Simulation summary

PBE+D3(BJ) predicts that Cl_Se (site 8 of 8) in indium gallium selenide (InGa₇Se₈) [Pm, #6] (6.25% Cl substitution) (remark: doubtful: the moment doesn't fit the electron count, so bands are partly filled on this k-mesh) has a calculated E_gap (HOMO-LUMO) of 0.000 eV.
GGA-PBEsol gives Va_Si× (site 3 of 4) in CGe₇Si₈ [P1, #1] (32-site supercell) a calculated E_gap (HOMO-LUMO) of 0.000 eV.
HSE06@PBE predicts that Na_K in potassium palladium chloride (K₂PdCl₄) [P4/mmm, #123] (substituted fraction x = 1/8) has a calculated E_gap (HOMO-LUMO) of 2.938 eV.
r²SCAN+rVV10 gives As_S (next to 2 Cu) in sodium yttrium copper sulfide (NaY₂CuS₄) [Cmcm, #63] (12.5% As substitution) a calculated E_gap (HOMO-LUMO) of 0.000 eV.
DFT-LDA gives Va_Ga× (site 2 of 4) in Ga₄SeTe₃ [P3m1, #156] (32-site supercell) a calculated E_gap (HOMO-LUMO) of 0.000 eV.
DFT-LDA gives N_O in H₂NiO₂ [P3̄m1, #164] (8.33% N doping, +0.75% biaxial strain in the (0001) plane) a calculated E_gap (HOMO-LUMO) of 0.000 eV.
GGA-PBE gives As₂BiO₁₀Sb [P1̄, #2] a calculated E_gap (HOMO-LUMO) of 1.097 eV.
DFT-LDA gives mercury zinc selenide (HgZnSe₂) [R3m, #160] (-1% biaxial strain in the (0001) plane ({111} of the parent cubic lattice)) a calculated E_gap (HOMO-LUMO) of 0.000 eV.